We ran DFT-PBEsol on the La-Ni-Cu-Ga compound LaNiCuGa (R3m, rhombohedral) (+3% uniaxial strain along [1-100], other dimensions held) and found that its DOS within ~0.2 eV of EF is 0.704 states/eV per atom, its ⟨vF⟩ is 3.914 10⁵ m/s, its energy relative to the unstrained structure is 7.859 meV/atom and its applied uniaxial stress (σ > 0 for tension) is 4.413 GPa.
When CsCl-type ScPt is calculated with DFT (LDA), the K0 is 162 GPa.
We ran DFT (r2SCAN) on Pd3 Se5 Te1 (R3, rhombohedral) and found that its DOS within ~0.2 eV of EF is 0.383 states/eV per atom.
We ran GFN1-xTB (tight binding) on ordered Ga0.8Al0.2P (Imm2, orthorhombic) and found that its lowest optical phonon frequency at Γ (imaginary shown as negative) is 72.14 cm-1.
When ordered YAgSe0.5S1.5 (Cm, monoclinic) is calculated with DFT (LDA), the V/N is 22 Å^3/atom.
When the Ca-Y-Ti-Pt compound CaYTiPt2 (I-4m2, tetragonal) (on the lattice of CaScTiPt2) is calculated with DFT (r2SCAN), the intrinsic resistivity at 300 K is 60 μΩ cm.
We ran BEEF-vdW on ScAsTe (P4/nmm) and found that its DOS within ~0.2 eV of EF is 0.351 states/eV per atom.
We ran DFT-PBEsol on FrCdCl3 (francium cadmium chloride) (P6_3/mmc, hexagonal) and found that its theoretical energy gap is 3.6 eV.